DFT results

formula; system; method; remark; ¹¹⁵In quadrupole coupling C_Q (eQV_zz/h) [MHz]
underdense amorphous InGaZnO₄ of density 5.53 g/cm³; "In atom (bonded to 5 O; to 6 O without the defect; 2.12 Å from the defect) at an O vacancy (charge +2; the missing O was bonded to 2 In and 1 Ga; nearest metals In at 2.1 Å, In at 2.5 Å, Ga at 2.6 Å, Ga at 3.2 Å and Zn at 3.6 Å)"; HSE06 on r2SCAN geometries; "such values missed their lab check, which had only other elements; a learned potential made the glass; includes a lasting rearrangement of the glass; the sign means little, as η is near 1"; 264